Calculated properties

According to PBE, cubic CsPbF3 [Pm-3m] (+1.5% biaxial strain in the (001) plane) has a ΔE vs. the undeformed cell of 2.211 meV per atom and an average of the two in-plane principal stresses (tension taken as positive) of 1.251 GPa.
According to r2SCAN, Nb2Ru4TaTi [Amm2] (P = 6 GPa) has a mean density of states in a window of roughly ±0.2 eV centred on E_F of 0.863 states/eV per atom.
At the PBE level, HfO4PbPt [I4mm] shows an electron effective mass of 0.34 m_0.
According to PET-OMat-S (machine-learned potential), AlLa2LuO6 [R-3] (-0.75% biaxial strain parallel to (0001)) has a V/N of 13 Å³/atom.
According to LDA, SrTiO3 [Imma] (-0.8% biaxial strain in the (001) plane) has a hole eff. mass (directional harmonic avg.) of 1.426 m_0, a ΔE vs. the undeformed cell of 1.779 meV per atom and an average of the two in-plane principal stresses (tension taken as positive) of -3.134 GPa.
According to MS2, GeCoSi [F-43m] has an E_f of -0.2 eV atom⁻¹.
At the PET-MAD-S 1.6 (machine-learned potential) level, wurtzite indium monoarsenide [P63mc] shows a VRH shear modulus G of 26.84 GPa, a modulus of elasticity (Hill average) of 69.48 GPa, a stiffness matrix element C11 of 94.24 GPa, a stiffness matrix element C12 of 41.72 GPa, a stiffness matrix element C13 of 30.85 GPa and a stiffness matrix element C33 of 111.7 GPa. Experiment gives InAs (F-43m) a shear modulus of 28 GPa and a Young's modulus of 76 GPa (polycrystal).
According to LDA, CdMgSSe [P3m1] has a calculated band gap E_g of 1.4 eV.
According to PBEsol, L21 AlCrFe2 has a V/N of 11 Å³/atom.
According to PBEsol, ordered Hf0.5Zr0.5 [P-6m2] (P = 3 GPa) has a V/N of 21 Å³/atom.
According to r2SCAN, As4Ru [P21/c] (remark: doubtful: the gap is so narrow that the bands may be inverted) has a hole eff. mass (directional harmonic avg.) of 0.467 m_0.
At the HSE06@PBE level, Ge3SO6 [Cmcm] (at 2 GPa) shows a calculated band gap E_g of 3.9 eV.
At the PBE level, GeNi2Ru [Fm-3m] shows a mean density of states in a window of roughly ±0.2 eV centred on E_F of 1.319 states/eV per atom and an average Fermi velocity of 1.693 10⁵ m/s.
According to PET-OMat-S (machine-learned potential), MnAuNiIn [F-43m] has an E_f of -0.1 eV atom⁻¹.
According to PBE+D3(BJ), VPtSe4 [C2/m] has a cell parameter a of 12.38 Å, a b-axis lattice constant of 3.555 Å, a length of lattice vector c of 6.299 Å, a density ρ of 7.792 g/cm3, an average nearest-neighbor distance of 2.509 Å and a cell angle beta (conventional cell) of 120.2 deg.
According to PBE0@PBE, KLaHf2O6 [Amm2] (at 2 GPa) has a calculated band gap E_g of 6.1 eV.
At the PBE level, CdMgSTe [R3m] (+2% biaxial strain parallel to (10-10)) (remark: doubtful) shows a static dielectric constant of 10.
At the MACE-MPA-0+D3(BJ) (machine-learned potential) level, Mo3S5Se3W [P3m1] shows a V/N of 19 Å³/atom.
According to SevenNet-0 (machine-learned potential), GePb2Pd3 [R-3m] has a bulk modulus K of 87 GPa.
At the PBE level, FeMn2Ni [P4/mmm] (in the FePt2Ni lattice) shows a mean density of states in a window of roughly ±0.2 eV centred on E_F of 1.106 states/eV per atom, an average Fermi velocity of 2.584 10⁵ m/s, a spin polarization near the Fermi level of -35.43 % and a highest spin magnetic moment among all atomic sites of 3.437 μB.
According to HSE03, HfO2 (hafnium(IV) oxide) [Pca21] has a calculated band gap E_g of 5.8 eV. When HfO2 (phase not stated) is measured, the band gap is 5.6 eV (approximate, gate dielectric).
According to PET-OMAD-S+D3(BJ) (machine-learned potential), rutile germanium(IV) oxide [P42/mnm] has a bulk modulus K of 235 GPa. Experiment gives it a bulk modulus of 250 GPa (rutile type).
At the PBEsol level, ordered AlP0.75As0.25 [Cm] shows a lowest ω_opt(Γ) (< 0 if imaginary) of 86.58 cm-1, a one-third of the trace of the high-frequency dielectric tensor of 8.598 and a static refractive index n(0) averaged over directions of 2.932.
According to PBE, Ge2O5Sc2 [P-3m1] has a calculated band gap E_g of 1.0 eV.